## low-quartz SiO2(0001) with 2.8 HCl per nm² in addition to 9.7 geminal silanols per nm², one impact of a neutral 50 eV Ar atom, incident along the normal, on a line that passes 1.88 Å from Cl 2.1 Å above the top and 0.48 Å from H 0.6 Å above the top, slab at 0 K, depths below the host's highest atom, negative above it
r2SCAN molecular dynamics results
remark: one trajectory, not a mean
nearest-neighbor distance dNN of the projectile at 0.8 fs: 3.71 Å
nearest-neighbor distance dNN of the projectile at 5 fs: 3.17 Å
nearest-neighbor distance dNN of the projectile at 9.2 fs: 2.68 Å
nearest-neighbor distance dNN of the projectile at 13.4 fs: 2.28 Å
nearest-neighbor distance dNN of the projectile at 17.6 fs: 2.06 Å
nearest-neighbor distance dNN of the projectile at 22 fs: 1.68 Å

## clean Si(100)-p(2×2) asymmetric-dimer surface after addition of 10.2 Cl/nm², one impact of a neutral 25 eV Xe atom, impinging along the normal, aimed 0.1 Å from the highest Si, with the line 1.85 Å from an Cl atom 1.0 Å over the top and 0.10 Å from an Si atom in the top level, surface at 0 K, depths below the host's highest atom (above it negative)
r2SCAN molecular dynamics results
remark: one trajectory, not a mean
nearest-neighbor distance dNN of the projectile at 69.9 fs: 2.24 Å
nearest-neighbor distance dNN of the projectile at 111.8 fs: 2.86 Å
nearest-neighbor distance dNN of the projectile at 195.8 fs: 3.14 Å
nearest-neighbor distance dNN of the projectile at 279.8 fs: 3.06 Å
nearest-neighbor distance dNN of the projectile at 405.8 fs: 3.58 Å
nearest-neighbor distance dNN of the projectile at 489.8 fs: 4.28 Å

## single-layer WS2, one impact of a neutral 15 eV Ar atom, θi = 0° from the normal, aim point 0.1 Å off the center of the widest top-layer gap, impact parameter b = 1.73 Å (top S) and 1.87 Å (top S), T_slab = 0 K, depth = 0 at the topmost host atom, positive downward
r2SCAN molecular dynamics results
remark: one trajectory, not a mean
nearest-neighbor distance dNN of the projectile at 1.3 fs: 3.72 Å
nearest-neighbor distance dNN of the projectile at 8.9 fs: 3.16 Å
nearest-neighbor distance dNN of the projectile at 16.7 fs: 2.65 Å
nearest-neighbor distance dNN of the projectile at 25 fs: 2.25 Å
nearest-neighbor distance dNN of the projectile at 33.3 fs: 2.12 Å
nearest-neighbor distance dNN of the projectile at 39.1 fs: 2.17 Å

## monolayer hexagonal BN (h-BN), freestanding, one impact of a neutral 5 eV H atom, 0° incidence (along the surface normal), flight line 0.71 Å from B and 0.73 Å from N in the top plane, slab temperature 0 K, depth = distance below the highest host atom, negative if above
r2SCAN molecular dynamics results
remark: one trajectory, not a mean
nearest-neighbor distance dNN of the projectile at 14.2 fs: 1.81 Å
nearest-neighbor distance dNN of the projectile at 16.7 fs: 2.44 Å
nearest-neighbor distance dNN of the projectile at 19.1 fs: 3.09 Å

## bare Si0.5Ge0.5(100)-p(2×2) with asymmetric dimers, one impact of a neutral 50 eV Ar atom, angle of incidence 75° (normal = 0°), 1.37 Å from Ge 1.4 Å below the top and 1.78 Å from Si 0.9 Å below the top, 0 K, depth below the topmost host atom, negative for positions above it
r2SCAN molecular dynamics results
remark: one trajectory, not a mean
nearest-neighbor distance dNN of the projectile at 201.9 fs: 4.16 Å

## hydroxylated alpha-Al2O3(0001) (15.3 bridging OH/nm²), one impact of a neutral 50 eV Ar atom, normal incidence, impact parameter 1.44 Å to H (0.8 Å above the top) and 0.95 Å to O (at the top), slab at 0 K, depths below the host's highest atom, negative above it
r2SCAN molecular dynamics results
remark: one trajectory, not a mean
nearest-neighbor distance dNN of the projectile at 25.1 fs: 1.58 Å
nearest-neighbor distance dNN of the projectile at 32 fs: 1.67 Å
nearest-neighbor distance dNN of the projectile at 114.1 fs: 1.76 Å
nearest-neighbor distance dNN of the projectile at 177.3 fs: 2.21 Å
nearest-neighbor distance dNN of the projectile at 211.5 fs: 2.34 Å
nearest-neighbor distance dNN of the projectile at 260.9 fs: 3.33 Å

## adsorbate-free amorphous InGaZnO4, one impact of a neutral 15 eV Ar atom, θ = 0° from the surface normal, impact parameter b = 0.86 Å (O, depth 2.0 Å) and 1.02 Å (Zn, depth 2.0 Å), T_slab = 0 K, depth = 0 at the topmost host atom, negative above
r2SCAN molecular dynamics results
remark: one trajectory, not a mean; a learned potential made the glass
nearest-neighbor distance dNN of the projectile at 64.7 fs: 2.23 Å
nearest-neighbor distance dNN of the projectile at 82.7 fs: 2.93 Å
nearest-neighbor distance dNN of the projectile at 100.7 fs: 3.13 Å
nearest-neighbor distance dNN of the projectile at 118.7 fs: 3.38 Å
nearest-neighbor distance dNN of the projectile at 136.7 fs: 3.73 Å

## (100) face of TiN with no adsorbed species, one impact of a neutral 50 eV Ar atom, incident at 75° from the normal, on a line that passes 1.63 Å from N at the top and 1.45 Å from Ti 0.2 Å below the top, slab at 0 K, depths below the host's highest atom, negative above it
r2SCAN molecular dynamics results
remark: one trajectory, not a mean
nearest-neighbor distance dNN of the projectile at 26 fs: 3.39 Å
nearest-neighbor distance dNN of the projectile at 30.2 fs: 3.18 Å
nearest-neighbor distance dNN of the projectile at 59.7 fs: 1.98 Å
nearest-neighbor distance dNN of the projectile at 60.5 fs: 1.98 Å
nearest-neighbor distance dNN of the projectile at 86.1 fs: 2.42 Å
nearest-neighbor distance dNN of the projectile at 121.4 fs: 3.32 Å